gaseous nPrSH, name: 1-propanethiol
functional: r²SCAN-D4//ωB97X-D3(BJ)
remark: this method's mean absolute error is over its lab check's limit
IE_v: 8.99 eV

gaseous butyrolactone, name: γ-butyrolactone
functional: r²SCAN-D4//ωB97X-D3(BJ)
remark: this method's mean absolute error is over its lab check's limit
IE_v: 9.96 eV

gaseous Rh(OAc)2, name: bis(acetato)rhodium
functional: ωB97M-V//ωB97X-D3(BJ)
remark: not checked against measurements
IE_v: 8.98 eV
VEA: 1.51 eV
adiabatic electron affinity EA_ad: 1.69 eV
anion VDE: 1.83 eV

gaseous GaMeBr2, name: dibromo(methyl)gallium
functional: PBE0-D3(BJ)//ωB97X-D3(BJ)
IE_v: 10.10 eV

gaseous Se(OEt)2, name: diethoxoselenium
functional: r²SCAN-D4//ωB97X-D3(BJ)
remark: not checked against measurements
IE_v: 8.25 eV
AIE: 7.80 eV
adiabatic electron affinity EA_ad: 1.03 eV
anion VDE: 2.49 eV

gaseous BMe2(AsH3), name: (arsine)dimethylboron
functional: ωB97M-V//ωB97X-D3(BJ)
remark: not checked against measurements; the neutral has a lower form
IE_v: 5.73 eV
AIE: 5.26 eV
electron affinity (adiabatic, anion rearranged): 3.53 eV

gaseous MoO(OMe), name: methoxooxomolybdenum
functional: PBE0-D3(BJ)//ωB97X-D3(BJ)
remark: not checked against measurements
IE_v: 7.84 eV
AIE: 7.71 eV
VEA: 0.73 eV
adiabatic electron affinity EA_ad: 0.79 eV
anion VDE: 0.81 eV

gaseous C2F4, name: tetrafluoroethylene
functional: B2GP-PLYP-D3(BJ)//ωB97X-D3(BJ)
IE_v: 10.47 eV
AIE: 9.87 eV